Computed values

## melilite-type dibarium magnesium disilicate (001) surface
r2SCAN results
surface energy per unit area: 1.0 J/m²